Compound	Space group	Case	Theory	Remark	Result
K2NiF4-type C2S	I4/mmm, no. 139	Si self-interstitial	r2SCAN with HSE06 band edges	-	unpaired-spin count for q = +4 0.00; unpaired-spin count for q = 0 0.00; unpaired-spin count for q = -1 1; unpaired-spin count for q = -2 0.00
(110)-oriented double perovskite Ba2ZnMoO6 surface	-	top layer 2 O, then Ba2ZnMoO2	r²SCAN	-	surface formation energy 0.9 J m⁻²
ZnSnSbAs	Cc, no. 9	Sb-site O, at the defect's most favorable μ limit	r2SCAN+rVV10 with HSE06 band edges	-	formation energy for EF in the middle of the band gap 2.09 eV
ilmenite NiTiO3	R-3	(0001) surface, ending in Ni over 3 O, from the bulk band edges	HSE	-	E_vac − E_CBM 2.0 eV
(011)-oriented Ag2ZnSiO4 surface	Pc, no. 7	top layer half a plane of Ag, then ZnO, from the bulk band edges	HSE	-	VBM depth below vacuum 7.2 eV
Lu2ZrO5	Cmcm, no. 63	Zr-site Nb	r2SCAN with HSE06 band edges	further charges may be stable	unpaired-spin count for q = +1 0.00; unpaired-spin count for q = 0 1; unpaired-spin count for q = -1 2
(001)-oriented Sc2Nb3Si4 surface	Pnma, no. 62	top layer half a plane of Nb, then 2 Si, Si, Si, Sc2Nb2, Sc2Nb2, Si, Si, 2 Si, 2 Nb and 2 Si	r²SCAN	-	outward shift δz of outer Nb atoms with respect to mid-slab -0.16 Å
KTlO2	R-3m, no. 166	O-site Cl	HSE	further charges may be stable	(+1/0) charge transition level above the VBM 2.05 eV; donor ionization energy (+1/0) 0.03 eV
(100)-oriented Ba5Sr4 surface	I4/mmm, no. 139	top layer 2 Ba, then Sr	r²SCAN	-	work function Φ 2.4 eV
O1-nickel(IV) oxide	-	O-site Cl	r2SCAN+rVV10 with HSE06 band edges	-	unpaired-spin count for q = +1 0.00; unpaired-spin count for q = 0 1; unpaired-spin count for q = -1 2
Ti5Se4	I4/m	-	r²SCAN	-	magnetic moment per atom 0.0 μB/atom
scandium sesquiselenide	C2/m, no. 12	Se-site As, 8j site at (0.25, 0.34, 0.76)	r2SCAN with HSE06 band edges	-	acceptor ionization energy (0/-1) 0.37 eV; (0/-1) charge transition level below the CBM 1.03 eV